[r²SCAN] Ti4Cr2Ba2O13 (space group C2/m, no. 12): computed band gap = 1.9 eV